DFT results

Task: estimate the r2SCAN shifted to the HSE06 gap result for Zr2FePdBi2 in I-42d.
Answer: refractive index perpendicular to the c axis at 589 nm 5.88 and real part of the refractive index for E ∥ c at 589 nm 5.71

Q: What does HSE06 hybrid DFT give for AmGaO6Te in P-31c?
A: The calculated Eg is 3.2 eV.

Q: What does r2SCAN meta-GGA give for Mo3SnV4 in P4/mmm?
A: The optical dielectric constant (real part, 633 nm) is 3.3 and the Im(ε) at 633 nm is 29.

Q: What does r2SCAN+rVV10 give for C11H9BrO4 in P21?
A: The mean Bader atomic volume of carbon is 9.0 Å³, the mean Bader atomic volume of hydrogen is 6.1 Å³, the mean Bader atomic volume of oxygen is 15.4 Å³ and the mean Bader atomic volume of bromine is 30.7 Å³.